Calculated properties

DFT (r2SCAN) predicts that the (1 0 0) facet of As1 Ga3 In2 Sb4 (Imm2) (8.7 Å film) has an electron affinity of 3.90 eV. DFT (PBEsol) gives the (1 1 0) facet of cesium chromium telluride Cs4CrTe4 (I-42m) (21.2 Å film) an electron affinity of 3.00 eV. hybrid DFT (HSE06) predicts that the (0 1 0) facet of Br1 I1 Li2 (Cm) (8.6 Å film) has an electron affinity of 1.79 eV. WC gives the (1 0 0) facet of zinc diphosphide (ZnP2) (Pna21) (18.4 Å film) an electron affinity of 3.56 eV. r2SCAN+rVV10 gives a two-dimensional crystal of tin platinum selenide Sn2PtSe6 (C2/m) (1 layer) an electron affinity of 4.71 eV. r2SCAN+rVV10 gives the (0 0 1) facet of strontium chromate (SrCrO4) (I41/a) (9.2 Å film) an electron affinity of 4.57 eV. DFT (r2SCAN) predicts that the (10-10) surface of Zn3Se2Te (P63mc) (10.6 Å film) has an electron affinity of 3.68 eV. hybrid DFT (HSE06) gives the (001) surface of α-cristobalite BeF2 (P41212) (6.6 Å film) an electron affinity of 1.92 eV. MS-B86bl gives the (0 1 0) facet of yttrium copper oxide Y2Cu2O5 (C2/m) (5.8 Å film) an electron affinity of 3.75 eV. HISS gives the (1 0 0) facet of magnesium beryllium tin arsenide MgBeSn2As4 (I-4) (14.4 Å film) an electron affinity of 3.51 eV. TASK gives the (11-20) facet of barium manganese platinum oxide BaMnPtO6 (P312) (10.2 Å film) an electron affinity of 5.54 eV. SCAN gives the (100) surface of AlB2P2As (I-4m2) (3.4 Å film) an electron affinity of 3.77 eV. r2SCAN+D3(BJ)-ATM gives a neutral S vacancy (site 2 of 4) in a sheet of ScPS4 (36-atom cell) (remark: doubtful) an electron affinity of 4.51 eV. DFT (r2SCAN) gives the (0 1 0) facet of LiC2HO2 (P-1) (14.1 Å film) an electron affinity of 3.14 eV. DFT (PBEsol) predicts that a (100)-oriented slab of Bi1 Br1 Mg1 S2 (about 13 Å thick (on the ordered crystal's own axes), with In for the outermost Bi) has an electron affinity of 3.80 eV. N12-SX gives a sheet of SnAt2 (P63mc) (3 layers) an electron affinity of 3.53 eV.